orthorhombic SmW3Ni9 in Imm2 by DFT-PBE (remark: 4f levels left out) => calculated k-mesh bandgap (can be wider than the actual bandgap, values under 0.1 eV given as 0) 0.00 eV
orthorhombic SiGe in Imm2, under uniaxial strain of +1.6% in the [100] direction, other dimensions fixed by DFT-PBEsol => strain energy 2.608 meV per atom, σ_uniaxial (tensile > 0) 2.541 GPa
rhombohedral Te3MoO12 in R-3, -0.5% equibiaxial strain in (0001) by DFT-PBE => average volume per atom 12.7 Å^3/atom
Hf2Ti6CN3 in C2/m, -1.5% uniaxial strain along [100] by DFT-PBEsol => calculated bandgap energy 0.00 eV
FeCr2S2Se2 in C2/m, -1.6% biaxial strain in the (001) plane by DFT-PBE => average volume per atom 17.0 Å^3/atom
rhombohedral Li2GaAlGe2 in R3m by DFT-PBEsol => calculated bandgap energy 0.00 eV
monoclinic Li2TaVN4 in C2/m by DFT (LDA) (remark: doubtful: the gap is so narrow that the bands may be crossed or inverted) => calculated Eg (direct) 0.138 eV
Ba3Cd2As4 in C2/m, on the lattice of Ba3Zn2As4 by PBE+SOC => electronic DOS in a window of about ±0.2 eV centered on the Fermi energy 0.100 states/eV per atom
rhombohedral Ga5Al2P2As5 in R3m, ε_[1-100] = +1.5%, uniaxial by DFT-PBE => average transverse strain -0.321 %
1T-NbTe2 in P-3m1, -3% biaxial strain in the (0001) plane by PBE+D3(BJ) => electronic DOS in a window of about ±0.2 eV centered on the Fermi energy 0.719 states/eV per atom, average electron speed at the Fermi level 4.507 10⁵ m/s, strain energy 18.99 meV per atom, average in-plane normal stress (+ tensile, − compressive) -4.102 GPa
4H-Ge, +1.5% equibiaxial strain in (10-10) by MACE-MPA-0 (machine-learned potential) => strain energy 5.069 meV per atom, average in-plane normal stress (+ tensile, − compressive) 2.244 GPa
WSe2, two-dimensional crystal by optB88-vdW => ionisation energy 5.29 eV
PtPdSi2 in Pmn21, -0.5% uniaxial strain along [100] by MACE-MPA-0 (machine-learned potential) => average volume per atom 14.9 Å^3/atom
trigonal Cd5HgZn2Se8 in P3m1, ε_[0001] = +2%, uniaxial by Stillinger-Weber (force field) => average volume per atom 26.7 Å^3/atom
hexagonal MnIn2TiO6 in P-6m2, ε_[11-20] = -3%, uniaxial by MACE-MPA-0 (machine-learned potential) => strain energy 4.069 meV per atom, σ_uniaxial (tensile > 0) -3.490 GPa
monoclinic TaNbN2 in C2/m, ε_[100] = -1.6%, uniaxial by CHGNet 0.3.0 (machine-learned potential) => strain energy 0.563 meV per atom, σ_uniaxial (tensile > 0) -1.012 GPa